First-principles data

[r²SCAN] Ta2Se3 (tantalum selenide) (P21/m), -1.2% (100) biaxial strain: V/N = 20.0 Å³ per atom